DFT results

formula  symmetry  case  method  remark  E<sub>vac</sub> − E<sub>CBM</sub> [eV]
(11-20)-oriented Eu<sub>2</sub>O<sub>2</sub>S surface  #164  7.7 Å film  HSE06  doubtful  3.35